Simulation summary

formula & symmetry & case & method & remark & result \\
\hline
an O vacancy in amorphous In-Ga-Zn oxide (In:Ga:Zn = 1:1:4) & - & mean over sites & HSE06 & a learned potential made the glass; not checked against measurements; the RPA puts such levels lower in energy; some of its traps are shallow in r2SCAN, and may ionise in a larger cell & transition level below conduction band (+2/0) -0.01 eV; transition level below conduction band (+2/0, after any downhill hop at each charge) -0.15 eV; transition level below conduction band (+2/0, with both charges kept at one site) 0.18 eV \\
F-covered Nb(110) (0.8 F atoms per nm² on the terrace) & - & etch step *NbO + *F → NbOF(g) (the Nb is an adatom, and takes F from the terrace), lateral cell area of 1.23 nm² & r2SCAN+rVV10 & not checked against measurements & reaction energy (to the adsorbed products, before desorption) 0.28 eV; reaction energy (to the adsorbed product in its lowest form found) -0.15 eV \\
monoclinic hafnium(IV) oxide & P2$_1$/c, monoclinic & Mo interstitial, charge -3, spin 1/2, about C1 symmetry, nucleus: Mo with 4 O at 2.10 to 2.23 Å and 6 Hf at 2.55 to 2.75 Å, part of the defect and with the most spin & r2SCAN on HSE06 geometries & this charge is never the stable one & net spin on the atom (in its Voronoi cell) 0.494 electrons \\
amorphous Si$_3$N$_4$ with surface densities of 4.3 NH$_2$ and 4.3 NH per nm² & - & reaction N-H* + Ru(EtCp)(dmpd) → N-Ru(EtCp)* + Hdmpd (Ru(EtCp)(dmpd) = (2,4-dimethylpentadienyl)(ethylcyclopentadienyl)ruthenium) at a full inhibitor layer of acetic acid (bound by AcOH + NH2* → C2H3O2* + NH3; 4.3 per nm²), 1.16 nm² supercell, gas pressure 10 Pa & transition-state theory on rev-vdW-DF2//r2SCAN+rVV10 & not checked against measurements; from a constrained structure, not a true saddle; its edge-sharing tetrahedra may be unusually reactive; one patch of a glass that a learned potential made; the slab has a lower form; with estimated vibrations & Arrhenius activation energy of the reaction from the adsorbed state (250 °C) 3.04 eV; log10 of the rate constant of the reaction from the adsorbed state in s⁻¹ (250 °C) -15.0; log10 of the reverse rate constant in s⁻¹ (250 °C) -0.7; log10 of the reaction probability per collision (250 °C) -26.9 \\
carborundum & F$\bar{4}$3m, cubic & undissociated screw dislocation, Burgers vector 1/2⟨110⟩, line along ⟨110⟩, core structure: glide set, reconstructed with a double period, dipole array with cores 15 Å apart & dielectric-dependent r2SCAN hybrid on r2SCAN geometries & the same calculation in HSE06 missed its lab check & highest filled level above the bulk valence band (with a bulk gap of 2.6 eV) 0.28 eV; lowest empty level above the bulk valence band (with a bulk gap of 2.6 eV) 2.60 eV \\
the reaction HCl* → Cl* + H* on Rh(111) precovered with 4.0 Cl per nm² & - & 1.01 nm² cell & r2SCAN+rVV10//rev-vdW-DF2 & the same calculation in rev-vdW-DF2 missed its lab check on clean surfaces' barriers; the saddle is mainly another motion than the bond's breaking; the slab's lower magnetic state isn't used; the clean surface's value is doubtful & energy of the transition state less that on the clean surface, both relative to the gas 0.02 eV \\
alpha-quartz silicon(IV) oxide & - & Cu interstitial next to C replacing Si, minimum-energy configuration at every charge state & DD-r2SCAN & not checked against measurements & relaxation volume (charge +1, Fermi level at the valence band top) -25.3 Å³; relaxation volume (charge +1, Fermi level at the conduction band bottom) -4.6 Å³; slope of the formation energy with tensile biaxial strain in the (001) plane (charge +1, Fermi level at the valence band top) 88 meV/%; slope of the formation energy with tensile strain under uniaxial stress along [100] (charge +1, Fermi level at the valence band top, minimum over orientations) 2 meV/%; slope of the formation energy with tensile strain under uniaxial stress along [100] (charge +1, Fermi level at the valence band top, maximum over orientations) 55 meV/% \\
amorphous 1:4:1 indium-gallium-zinc oxide & - & O atom (bonded to 1 In and 2 Ga at 1.87 to 2.02 Å), quenched structure 1, no defects & HSE06 on r2SCAN geometries & such values missed their lab check; a learned potential made the glass & quadrupole coupling C_Q of ¹⁷O 7.30 MHz \\
diamond cubic Si & Fd-3m & Co on Si's site, charge +1, no free-carrier scattering & PBEsol (partly with r2SCAN force constants) + T-matrix and Boltzmann transport & the same calculation in r2SCAN missed its lab check on dopants that give free carriers; from a small supercell, whose images affect the defect strongly; sensitive to a small gap between the defect's levels & lattice thermal conductivity at 300 K (1e17 defects/cm³) 131 W/(m K); lattice thermal conductivity at 300 K (1e18 defects/cm³) 129 W/(m K); lattice thermal conductivity at 300 K (1e19 defects/cm³) 115 W/(m K); lattice thermal conductivity at 300 K (1e20 defects/cm³) 74.1 W/(m K); lattice thermal conductivity at 300 K (1e21 defects/cm³) 31.2 W/(m K) \\
diamond (carbon) & - & substitutional Cl, charge -2, spin 1/2, about Cs symmetry, nucleus: Cl with 3 C at 1.73 to 2.06 Å, part of the defect, 2.06 Å from the atom with the most spin & HSE06 & - & quadrupole coupling eQVzz/h of ³⁵Cl -67.6 MHz; field-gradient asymmetry η 0.52; net spin on the atom (in its Voronoi cell) 0.197 electrons; net s spin on the atom (in its PAW sphere) 0.031 electrons; net p spin on the atom (in its PAW sphere) 0.143 electrons; net d spin on the atom (in its PAW sphere) 0.019 electrons \\
SnO$_2$ glass & - & reaction Sn-O + HF → Sn-F + H-O of one molecule with one Sn-O bond, average of 3 typical bonds & PBE0-D3(BJ) on r2SCAN+rVV10 geometries & the same calculation in r2SCAN+rVV10 missed its lab check on reaction energies; a learned potential made the glass; the search is unsure in glasses with a metal; many such bonds gave no path; at some sites the attacked bond doesn't fully break & reaction energy (from the free gas and the empty glass, negative if favourable) 0.25 eV \\
amorphous 3:1:1 indium-gallium-zinc oxide & - & O atom (bonded to 2 In and 2 Zn at 1.96 to 2.18 Å), quenched structure 4, no defects & LAK on r2SCAN geometries & such values missed their lab check; a learned potential made the glass & quadrupole coupling C_Q of ¹⁷O 1.79 MHz \\